{"formula": "CdAgCu", "sg": "Imma, #74", "case": "under biaxial strain of +1% in the (010) plane", "xc": "PBEsol", "longest distance from Cd to its first shell of neighbours [Å]": 3.227, "strain normal to the (010) plane [%]": -1.289}
{"formula": "Mg2CdPb", "sg": "Pmm2", "xc": "PBE", "longest distance from Cd to its first shell of neighbours [Å]": 3.447}
{"formula": "CdZnSSe", "sg": "Pmc21", "case": "+2.4% uniaxial strain along [010]", "xc": "PBEsol", "longest distance from Cd to its first shell of neighbours [Å]": 2.617, "mean transverse strain [%]": -0.804}
{"formula": "MgCd2Zn3O6", "sg": "Cm", "case": "+3.6% biaxial strain in the (100) plane", "xc": "r2SCAN", "longest distance from Cd to its first shell of neighbours [Å]": 2.237, "strain normal to the (100) plane [%]": -4.417}
{"formula": "CdZnCl4", "sg": "C2/m", "case": "-1.2% biaxial strain in the (100) plane", "xc": "PBE+D3(BJ)", "longest distance from Cd to its first shell of neighbours [Å]": 2.625, "strain normal to the (100) plane [%]": 0.978}
{"formula": "Cd₂ZnSTe₂", "sg": "Imm2, #44", "xc": "LDA", "longest distance from Cd to its first shell of neighbours [Å]": 2.735}
{"formula": "ordered Cd₀.₅Hg₀.₅S", "sg": "Cm, #8", "case": "uniaxially strained by +1% along [100]", "xc": "r2SCAN", "longest distance from Cd to its first shell of neighbours [Å]": 2.558, "mean transverse strain [%]": -0.373}
{"formula": "ordered Cd₀.₂₅Zn₀.₅Hg₀.₂₅Se₀.₅Te₀.₅", "sg": "Cmm2, #35", "xc": "r2SCAN", "longest distance from Cd to its first shell of neighbours [Å]": 2.810}
{"formula": "PbCd₂S₃", "sg": "Cc, #9", "case": "uniaxially strained by -2.4% along [010]", "xc": "PBEsol", "longest distance from Cd to its first shell of neighbours [Å]": 2.545, "mean transverse strain [%]": 1.234}
{"formula": "Pt₃Cd₃Ga₂", "sg": "Pmm2, #25", "xc": "PBEsol", "remark": "doubtful", "longest distance from Cd to its first shell of neighbours [Å]": 3.138}
{"formula": "CdSeO₄", "sg": "Cmcm, #63", "case": "uniaxially strained by +2.25% along [100]", "xc": "PBE", "longest distance from Cd to its first shell of neighbours [Å]": 2.395, "mean transverse strain [%]": -0.904}
{"formula": "Pb₅CdTe₆", "sg": "C2/m, #12", "case": "uniaxially strained by +2% along [100]", "xc": "PBEsol", "longest distance from Cd to its first shell of neighbours [Å]": 3.100, "mean transverse strain [%]": -0.676}
{"formula": "FeCd₁₃", "sg": "C2/m, #12", "case": "uniaxially strained by +1.5% along [010]", "xc": "PBEsol", "longest distance from Cd to its first shell of neighbours [Å]": 3.605, "mean transverse strain [%]": -0.593}
{"formula": "Cd₃PSb", "sg": "Pmm2, #25", "case": "under biaxial strain of -0.5% in the (001) plane", "xc": "PBEsol", "longest distance from Cd to its first shell of neighbours [Å]": 3.530, "strain normal to the (001) plane [%]": 0.530}
{"formula": "Cd₃SeTe₂", "sg": "Imm2, #44", "xc": "PBEsol", "longest distance from Cd to its first shell of neighbours [Å]": 2.803}
{"formula": "CdSnO₃", "sg": "Cm, #8", "case": "under biaxial strain of +2% in the (100) plane", "xc": "PBE", "longest distance from Cd to its first shell of neighbours [Å]": 2.339, "strain normal to the (100) plane [%]": -1.544}
{"formula": "Mg₅CdO₆", "sg": "C2/m, #12", "case": "under biaxial strain of +1.5% in the (001) plane", "xc": "PBEsol", "longest distance from Cd to its first shell of neighbours [Å]": 2.295, "strain normal to the (001) plane [%]": -0.778}
{"formula": "ordered Zn₁.₅Cd₀.₅SnO₄", "sg": "Pm, #6", "case": "uniaxially strained by -3.6% along [001]", "xc": "PBEsol", "longest distance from Cd to its first shell of neighbours [Å]": 2.296, "mean transverse strain [%]": 0.910}
{"formula": "MgCdZn2O4", "sg": "Cm", "case": "+2% biaxial strain in the (001) plane", "xc": "PBE", "longest distance from Cd to its first shell of neighbours [Å]": 2.216, "strain normal to the (001) plane [%]": -2.276}
{"formula": "hcp Cd", "sg": "P63/mmc", "case": "-4.5% biaxial strain in the (0001) plane", "xc": "PBEsol", "remark": "doubtful", "longest distance from Cd to its first shell of neighbours [Å]": 3.338, "strain normal to the (0001) plane [%]": 3.852}
{"formula": "CdTe₅", "sg": "Pmna, #53", "case": "uniaxially strained by +0.5% along [010]", "xc": "PBE+D3(BJ)", "longest distance from Cd to its first shell of neighbours [Å]": 3.075, "mean transverse strain [%]": -0.160}
{"formula": "Mg2Zn3CdO6", "sg": "Cm", "case": "+1.5% uniaxial strain along [010]", "xc": "PBEsol", "longest distance from Cd to its first shell of neighbours [Å]": 2.178, "mean transverse strain [%]": -0.557}
{"formula": "Mg₃Cd₄SeTe₆", "sg": "Cm, #8", "case": "under biaxial strain of +2% in the (001) plane", "xc": "PBEsol", "longest distance from Cd to its first shell of neighbours [Å]": 2.824, "strain normal to the (001) plane [%]": -2.439}
{"formula": "MgCd3Se4", "sg": "Amm2", "case": "-1.5% uniaxial strain along [100]", "xc": "PBE", "longest distance from Cd to its first shell of neighbours [Å]": 2.689, "mean transverse strain [%]": 0.509}